Within GGA-PBEsol, WTiO3(1 0 0) (C2/m) (10.4 Å film) is found to have an electron work function of 4.21 eV.

Within vdW-DF3-opt1, CuNiV2(1 1 0) (P4/mmm) (8.8 Å film) is found to have an electron work function of 4.45 eV.

TiErGe(0 0 1) (P4/nmm) (7.6 Å film) was studied in optPBE-vdW (remark: doubtful), where its electron work function equals 2.99 eV.

InAu5Y4(1 1 0) (P4/mmm) (10.0 Å film) was studied in HSE03, where its electron work function equals 3.38 eV.

Within r²SCAN+rVV10, the (010) surface of Ti6MoCo5 (Cmmm) (6.3 Å film) is found to have an electron work function of 4.40 eV.

Al3CuZr3Si2(10-10) (P-62m) (5.8 Å film) was studied in GGA-PBEsol, where its electron work function equals 3.54 eV.

The (010) surface of W2Si (Fddd) (4.2 Å film) was studied in N12, where its electron work function equals 3.97 eV.

Within r²SCAN, a 2D slab of ScGeTe3 (P2_1/m) (1 layer) is found to have an electron work function of 5.43 eV.

Within HSE06+D3(BJ), a 2D slab of AlB7N4P4 (Cm) (1 layer) (remark: doubtful: the k-mesh, or the interpolation on it, may be too coarse) is found to have an electron work function of 4.95 eV.

Within HSE, PbAu2Y2(1 0 0) (P4_2/mnm) (4.0 Å film) is found to have an electron work function of 3.91 eV.

Within r²SCAN, SnPd6Te2(10-10) (P-62m) (12.9 Å film) is found to have an electron work function of 4.54 eV.

NiBaSi(1 0 1) (P4/nmm) (11.1 Å film) was studied in GGA-PBEsol, where its electron work function equals 3.22 eV.